According to DFT-LDA, V₂CO [P6₃/mmc, no. 194] (shear strain of +3.6% between the [0001] and [11̄00] directions) has a computed electronic band gap of 0.00 eV.
At the PET-OMat-S (machine-learned potential) level, NiNbO₃ [R3̄c, no. 167] shows a GH of 70.18 GPa, a polycrystalline Young's modulus (Hill) of 187.3 GPa, an elastic stiffness constant C11 of 299.3 GPa, an elastic stiffness constant C12 of 142.9 GPa, an elastic stiffness constant C13 of 152.2 GPa and an elastic stiffness constant C33 of 223.3 GPa.
At the OFR2 level, LaCr₄Se₈ [R3̄m, no. 166] (spin polarization neglected) shows a volume of 21.9 Å3/atom.
According to r2SCAN+D3(BJ), Sc₅AsTe₄ [Immm, no. 71] has a ΔEf of -1.40 eV per atom.
According to DFT (r2SCAN), Cd₂CoPtN [P4/mmm, no. 123] has a ΔEf of 0.18 eV per atom.
According to DFT (r2SCAN), MgCd₂HgSTe₃ [Pm, no. 6] has a density of 5.552 g/cm^3, an average nearest-neighbor distance of 2.674 Å, a length of lattice vector a of 7.752 Å, a length of lattice vector b of 4.530 Å, a unit-cell parameter c of 7.776 Å and a conventional unit cell angle β of 108.8 °.
At the PET-OMat-S (machine-learned potential) level, La₂YIn₃S₆ [C2/m, no. 12] (under biaxial strain of +2.25% in the (010) plane, other dimensions fixed) shows an elastic strain energy of 8.123 meV per atom and a mean in-plane stress σ∥ (positive = tensile) of 1.937 GPa.
At the DFT (r2SCAN) level, Pd₃Cd [Pm3̄m, no. 221] (with the lattice vectors of Pd₃In) shows a bulk elastic modulus of 148 GPa.
At the mBEEF level, wolframite InTaO₄ (+2% (010) biaxial strain) shows an effective mass of electrons of 1.04 mₑ.
According to HSE06+BSE, AlSCl [R3m, no. 160] (uniaxial strain ∥ [112̄0]: +0.8%) has a ground-state direct-exciton binding energy of 0.540 eV, a lowest bright exciton energy of 4.522 eV, a threshold energy for strong absorption (10 per micrometer) of 4.442 eV, a 589 nm reflectivity of 12.65 % and an optical constant n at 589 nm of 2.104.
According to rSCAN, ScBi [Pm-3m] has a ΔEf of -0.49 eV per atom.
According to DFT (PBEsol), Sn₂HfO₄ [P4₂/mbc, no. 135] has a computed electronic band gap of 1.78 eV.